Simulation summary

When Cl migration by the interstitial mechanism in NiSi (space group Pnma) (at rest Cl takes a site of Si and pushes that atom out) is calculated with DFT-r2SCAN (remark: not checked against measurements; the small cell strains the interstitial, raising its energy; the small cell strains the saddle, raising its energy; an unconverged hop may be higher; a lower path may have been missed; reaching this path from the most stable site may cost more), the E_m along [100] (no ZPE) is 1.65 eV and the zero-point-corrected activation energy for migration in the [100] direction is 1.67 eV.